Calculated properties

crystal	space group	case	method	remark	substitution energy [eV]
tetragonal Ga3Te4	I41/amd, tetragonal	Sn at the Ga position (Sn_Ga) (6-fold site), 1 in 12	r²SCAN	doubtful: it includes the strain energy of another functional's geometry	0.22
Ca3CdO4	Cmmm	Cl substituting for O (next to 5 Ca and 1 Cd), 1 in 16	GGA-PBEsol	-	3.75
cubic Sn3PbTe4	Pm-3m, cubic	P at the Te position (P_Te) (next to 6 Sn), 1 in 16	PET-OMAD-S (machine-learned potential)	-	1.00
tetragonal LaRu2Al2B	P4/mmm, tetragonal	Mn at the Ru position (Mn_Ru), 1 in 8	GGA-PBEsol	-	0.96
trigonal TiSn2Se6	P-3m1, trigonal	Sb at the Sn position (Sb_Sn), 1 in 8	PBE+D3(BJ)	-	0.71
orthorhombic Ga3AlAs3Sb	Pmm2, orthorhombic	Si at the As position (Si_As) (site 1 of 3), 1 in 12	LDA	doubtful: it includes the strain energy of another functional's geometry	1.40
Bi2Sb4Se2Te7	P1	Sn substituting for Bi (next to 2 Se and 4 Te), 1 in 4	GGA-PBEsol	doubtful	0.01
monoclinic Pt2Pd2GeSi	Cm, monoclinic	Sb at the Si position (Sb_Si) (next to 4 Pd and 4 Pt), 1 in 6	r²SCAN	doubtful: it includes the strain energy of another functional's geometry	1.56